First-principles data

- GeSe₂(110) slab [I4̄2d], 8.6 Å thick film: DFT-PBE ⟨d_NN⟩ 2.318 Å, extent of the slab's atomic coordinates along the surface normal 8.742 Å, shortest interatomic distance 2.178 Å